formula  symmetry  theory  result
ScW2Mo8  C2/m  r2SCAN  perceptual lightness L* 82; a* 0.00; CIE 1976 b* coordinate 3; colour coordinate C* (CIELAB) 3
NaZn13  Fm-3c  r2SCAN  C11 175 GPa; C12 31.9 GPa; C44 49.1 GPa